First-principles data

crystal & space group & functional & atomic volume [Å^3/atom] \\
\hline
TiCeF6 & Immm & r2SCAN+U & 19.7 \\
IrMnLi4O6 & C2 & r2SCAN+U & 8.7 \\